Task: estimate the RPBE result for the (11-20) surface plane of Rh3CuGa2 (space group P-3m1).
Answer: E_ads(H) from RPBE -0.45 eV

Q: What does RPBE give for the (001) surface plane of VNiP (space group P4/nmm)?
A: The E_ads(H) from RPBE is -0.22 eV.